## Se8 Ti3 Zr1 [No. 166]
rVV10 results
bulk modulus: 34 GPa

## Cd1 Sb2 [No. 33]
r²SCAN results
bulk modulus: 38 GPa

## Nb1 Rh1 Si1 [No. 216]
GGA-PBEsol results
bulk modulus: 201 GPa

## Ge1 Mo7 [No. 200]
MACE-MPA-0 (machine-learned potential) results
bulk modulus: 270 GPa

## Al1 Cd1 In1 S4 [No. 82]
PET-OMat-S (machine-learned potential) results
bulk modulus: 13 GPa

## PtSnS2Te2 [P3m1]
rVV10 results
remark: doubtful: it relaxed to a cell whose proportions differ from the given one's by over 8%
bulk modulus: 43 GPa

## Cu1 Hf1 Ta1 Zr1 [No. 139]
GGA-PBEsol results
bulk modulus: 141 GPa

## Al2 C2 Ca1 [No. 164]
GGA-PBEsol results
bulk modulus: 130 GPa

## As4 Au4 Ge3 Sn1 [No. 1]
SevenNet-l3i5 (machine-learned potential) results
bulk modulus: 46 GPa

## HfPt6Ga [P4/mmm]
GGA-PBEsol results
bulk modulus: 249 GPa

## Ag1 Cs1 Po1 [No. 129]
PET-MAD-S 1.6 (machine-learned potential) results
bulk modulus: 19 GPa

## Li2 N1 Na1 [No. 119]
GGA-PBEsol results
bulk modulus: 33 GPa

## S1 Se2 Te1 Zn4 [No. 38]
Stillinger-Weber (force field) results
bulk modulus: 80 GPa

## Ge2 Mg1 Pt1 Y1 [No. 119]
r²SCAN results
bulk modulus: 107 GPa

## Ga1 Mg2 Si1 [No. 38]
GGA-PBEsol results
bulk modulus: 60 GPa

## zinc indium selenide [No. 111]
PET-OMat-S (machine-learned potential) results
bulk modulus: 34 GPa

## Cd1 S2 Te1 Zn2 [No. 156]
GGA-PBEsol results
bulk modulus: 60 GPa

## Co1 Ir1 Nb1 Ru1 [No. 47]
HISS results
bulk modulus: 319 GPa

## Cu2 O4 Sr1 [No. 53]
PET-OMAD-S (machine-learned potential) results
bulk modulus: 75 GPa

## Mg2 Ti3 [No. 166]
EAM (force field) results
bulk modulus: 108 GPa

## Cu2 S4 V1 [No. 111]
rVV10 results
bulk modulus: 29 GPa

## Mo2CoPt5 [Amm2]
GGA-PBEsol results
bulk modulus: 288 GPa

## Ag2AlBS4 [I-4]
GGA-PBEsol results
bulk modulus: 88 GPa

## Hf2 O8 Si1 Sn1 [No. 12]
r²SCAN results
remark: doubtful: two programs disagree under PBEsol
bulk modulus: 235 GPa